| Compound | Case | Theory | Remark | Adsorption energy before reaction (negative if bound) [eV] | Reaction energy (from the separated reactants to the separated products) [eV] | Reaction energy (from the separated reactants to the adsorbed products, before desorption) [eV] | Desorption energy of the gaseous product [eV] |
|---|---|---|---|---|---|---|---|
| amorphous SiO2 with 2.1 OSiMe3 and 2.1 OH per nm² | etch step (*O)3Si(OH) + HCl(g) → (*O)3SiCl + H2O(g) (HCl replacing OH), at the Si that starts bonded to O at 1.60, O at 1.61, O at 1.62 and O at 1.65 Å, whose 1.62 Å bond breaks, 1.45 nm² cell | HSE06-D3(BJ)//r2SCAN+rVV10 | not checked against measurements; one patch of a glass that a learned potential made; one site of one small amorphous model | -0.30 | 0.30 | 0.44 | -0.14 |